Computed values

Al0.0625Ga0.9375As0.375P0.625/In0.0625Al0.9375As0.125P0.875 heterojunction grown on GaAs(001) / HSE06 + spin-orbit coupling / CBM of the second layer relative to the first layer: -0.409 eV / VBM of the first layer relative to the second layer: 0.621 eV / calculated bandgap of the first layer: 1.71 eV / calculated bandgap of the second layer: 1.92 eV
ZnxCd1−xSe (x = 0.5)/MgS1−xSex (x = 0.6875) heterojunction grown on InP(001) / HSE06 + spin-orbit coupling / CBM of the second layer relative to the first layer: 0.984 eV / VBM of the first layer relative to the second layer: 0.918 eV / calculated bandgap of the first layer: 1.75 eV / calculated bandgap of the second layer: 3.65 eV
MgSe0.9375Te0.0625/Hg0.125Cd0.875S0.6875Se0.3125 on InP(001) / HSE06 + spin-orbit coupling / CBM of the second layer relative to the first layer: -1.40 eV / VBM of the first layer relative to the second layer: -0.252 eV / calculated bandgap of the first layer: 3.18 eV / calculated bandgap of the second layer: 1.54 eV
CdSe/ZnSe heterojunction grown on Zn0.375Cd0.25Mg0.375Se(001) / HSE06 + spin-orbit coupling / CBM of the second layer relative to the first layer: 0.748 eV / VBM of the first layer relative to the second layer: -0.00319 eV / calculated bandgap of the first layer: 1.30 eV / calculated bandgap of the second layer: 2.04 eV; vs measured: the interface of CdSe with ZnSe: conduction band offset = 826 meV, or 0.826 eV (in size), valence band offset = 230 meV (in size)
In0.625Ga0.375As/InP on In0.8125Ga0.1875As(001) / HSE06 + spin-orbit coupling / CBM of the second layer relative to the first layer: 0.412 eV / VBM of the first layer relative to the second layer: 0.373 eV / calculated bandgap of the first layer: 0.377 eV / calculated bandgap of the second layer: 1.16 eV
Si0.84375Ge0.15625/Si on Si(001) / HSE06 + spin-orbit coupling / CBM of the second layer relative to the first layer: -0.0420 eV / VBM of the first layer relative to the second layer: 0.164 eV / calculated bandgap of the first layer: 1.00 eV / calculated bandgap of the second layer: 1.12 eV
Si1−xGex (x = 0.4375)/Si1−xGex (x = 0.46875) heterojunction grown on Si0.25Ge0.75(001) / HSE06 + spin-orbit coupling / CBM of the second layer relative to the first layer: 0.0261 eV / VBM of the first layer relative to the second layer: -0.0173 eV / calculated bandgap of the first layer: 0.798 eV / calculated bandgap of the second layer: 0.807 eV
In0.1875Ga0.8125Sb/Al0.9375Ga0.0625As0.4375Sb0.5625 on GaSb(001) / HSE06 + spin-orbit coupling / CBM of the second layer relative to the first layer: 0.239 eV / VBM of the first layer relative to the second layer: 0.625 eV / calculated bandgap of the first layer: 0.425 eV / calculated bandgap of the second layer: 1.29 eV
In0.375Ga0.625Sb/In0.1875Al0.3125Ga0.5As0.125Sb0.875 on GaSb(001) / HSE06 + spin-orbit coupling / CBM of the second layer relative to the first layer: 0.261 eV / VBM of the first layer relative to the second layer: 0.291 eV / calculated bandgap of the first layer: 0.329 eV / calculated bandgap of the second layer: 0.881 eV
Ge/ZnS0.1875Se0.75Te0.0625 heterojunction grown on GaAs(110) / HSE06 + spin-orbit coupling (remark: this method failed a lab check: barrier for electrons) / CBM of the second layer relative to the first layer: 0.0447 eV
GaAs1−xSbx (x = 0.125)/InAs heterojunction grown on InP(001) / HSE06 + spin-orbit coupling / CBM of the second layer relative to the first layer: -0.352 eV / VBM of the first layer relative to the second layer: 0.102 eV / calculated bandgap of the first layer: 0.569 eV / calculated bandgap of the second layer: 0.319 eV
GaAs1−xSbx (x = 0.1875)/AlAs heterojunction grown on GaAs0.8125Sb0.1875(001) / HSE06 + spin-orbit coupling / CBM of the second layer relative to the first layer: 0.183 eV / VBM of the first layer relative to the second layer: 0.766 eV / calculated bandgap of the first layer: 0.935 eV / calculated bandgap of the second layer: 1.88 eV
In0.3125Al0.6875As0.125P0.125Sb0.75/GaSb heterojunction grown on GaSb(001) / HSE06 + spin-orbit coupling / CBM of the second layer relative to the first layer: -0.373 eV / VBM of the first layer relative to the second layer: -0.423 eV / calculated bandgap of the first layer: 1.39 eV / calculated bandgap of the second layer: 0.589 eV
KxNa1−xTaO3 (x = 0.5)/BaxPb1−xTiO3 (x = 0.5) heterojunction grown on Ba0.5Pb0.5TiO3(001) / a dielectric-dependent hybrid + spin-orbit coupling (remark: this method failed a lab check: barrier for electrons) / CBM of the second layer relative to the first layer: -0.318 eV
LaInO3/LaScO3 heterojunction grown on SrSnO3(001) / a dielectric-dependent hybrid + spin-orbit coupling (remark: this method failed a lab check: barrier for electrons) / CBM of the second layer relative to the first layer: 1.08 eV
In0.625Al0.25Ga0.125As0.875P0.125/InP heterojunction grown on InP(001) / HSE06 + spin-orbit coupling / CBM of the second layer relative to the first layer: 0.0561 eV / VBM of the first layer relative to the second layer: 0.270 eV / calculated bandgap of the first layer: 1.06 eV / calculated bandgap of the second layer: 1.38 eV
AlAs0.25P0.75/GaP on GaP(001) / HSE06 + spin-orbit coupling / CBM of the second layer relative to the first layer: 0.612 eV / VBM of the first layer relative to the second layer: -0.369 eV / calculated bandgap of the first layer: 1.98 eV / calculated bandgap of the second layer: 2.22 eV
Si1−xGex (x = 0.5)/Si1−xGex (x = 0.25) heterojunction grown on Si0.75Ge0.25(001) / HSE06 + spin-orbit coupling / CBM of the second layer relative to the first layer: -0.136 eV / VBM of the first layer relative to the second layer: 0.254 eV / calculated bandgap of the first layer: 0.902 eV / calculated bandgap of the second layer: 1.02 eV
InxAl1−xN (x = 0.1875)/AlxGa1−xN (x = 0.0625) heterojunction grown on GaN(0001) / HSE06 + spin-orbit coupling / CBM of the second layer relative to the first layer: -0.234 eV / calculated bandgap of the first layer: 3.67 eV / calculated bandgap of the second layer: 3.35 eV
In0.1875Al0.75Ga0.0625As0.625P0.375/AlxGa1−xAs (x = 0.1875) heterojunction grown on GaAs(001) / HSE06 + spin-orbit coupling / CBM of the second layer relative to the first layer: 0.0220 eV / VBM of the first layer relative to the second layer: -0.444 eV / calculated bandgap of the first layer: 1.96 eV / calculated bandgap of the second layer: 1.53 eV
Al0.25Ga0.75As0.4375Sb0.5625/AlAs1−xSbx (x = 0.875) heterojunction grown on InAs(001) / HSE06 + spin-orbit coupling / CBM of the second layer relative to the first layer: 0.553 eV / VBM of the first layer relative to the second layer: 0.280 eV / calculated bandgap of the first layer: 0.664 eV / calculated bandgap of the second layer: 1.50 eV
GaAs1−xPx (x = 0.25)/In0.625Al0.125Ga0.25P heterojunction grown on GaAs(001) / HSE06 + spin-orbit coupling / CBM of the second layer relative to the first layer: -0.00656 eV / VBM of the first layer relative to the second layer: 0.417 eV / calculated bandgap of the first layer: 1.51 eV / calculated bandgap of the second layer: 1.92 eV
Si/Si1−xGex (x = 0.78125) heterojunction grown on Si0.75Ge0.25(001) / HSE06 + spin-orbit coupling / CBM of the second layer relative to the first layer: 0.443 eV / VBM of the first layer relative to the second layer: -0.694 eV / calculated bandgap of the first layer: 0.961 eV / calculated bandgap of the second layer: 0.710 eV
ZnO/MgxZn1−xO (x = 0.0625) heterojunction grown on GaN(10−10) / HSE06 + spin-orbit coupling / CBM of the second layer relative to the first layer: 0.0792 eV / calculated bandgap of the first layer: 2.47 eV / calculated bandgap of the second layer: 2.61 eV
CdxMg1−xSe (x = 0.5625)/MgTe heterojunction grown on CdSe0.6875Te0.3125(001) / HSE06 + spin-orbit coupling / CBM of the second layer relative to the first layer: 1.36 eV / VBM of the first layer relative to the second layer: -0.392 eV / calculated bandgap of the first layer: 2.05 eV / calculated bandgap of the second layer: 3.01 eV
ZnTe/Hg0.0625Zn0.875Cd0.0625Te heterojunction grown on ZnTe(001) / HSE06 + spin-orbit coupling / CBM of the second layer relative to the first layer: -0.204 eV / VBM of the first layer relative to the second layer: -0.0769 eV / calculated bandgap of the first layer: 1.99 eV / calculated bandgap of the second layer: 1.71 eV
Y0.5Bi0.5Sc0.75Lu0.25O3/KTaxNb1−xO3 (x = 0.25) heterojunction grown on Ba0.5Pb0.5Zr0.5Ge0.5O3(001) / a dielectric-dependent hybrid + spin-orbit coupling (remark: this method failed a lab check: barrier for electrons) / CBM of the second layer relative to the first layer: -1.87 eV
Si0.3125Ge0.6875/Si on Si0.40625Ge0.59375(001) / HSE06 + spin-orbit coupling / CBM of the second layer relative to the first layer: -0.613 eV / VBM of the first layer relative to the second layer: 0.410 eV / calculated bandgap of the first layer: 0.935 eV / calculated bandgap of the second layer: 0.732 eV
Hg0.6875Mg0.3125Se0.6875Te0.3125/Hg0.125Zn0.1875Mg0.6875Te heterojunction grown on CdS0.3125Te0.6875(001) / HSE06 + spin-orbit coupling / CBM of the second layer relative to the first layer: 1.57 eV / VBM of the first layer relative to the second layer: 0.176 eV / calculated bandgap of the first layer: 0.465 eV / calculated bandgap of the second layer: 2.21 eV
GaSb/InAs0.875Sb0.125 on GaSb(001) / HSE06 + spin-orbit coupling / CBM of the second layer relative to the first layer: -0.870 eV / VBM of the first layer relative to the second layer: 0.416 eV / calculated bandgap of the first layer: 0.589 eV / calculated bandgap of the second layer: 0.135 eV
AlxGa1−xAs (x = 0.0625)/Al0.25Ga0.75As0.8125Sb0.1875 heterojunction grown on GaAs(001) / HSE06 + spin-orbit coupling / CBM of the second layer relative to the first layer: 0.192 eV / VBM of the first layer relative to the second layer: -0.197 eV / calculated bandgap of the first layer: 1.37 eV / calculated bandgap of the second layer: 1.37 eV
LaInO3/YLuO3 heterojunction grown on BaSn0.5Ti0.5O3(001) / a dielectric-dependent hybrid + spin-orbit coupling (remark: this method failed a lab check: barrier for electrons) / CBM of the second layer relative to the first layer: 1.63 eV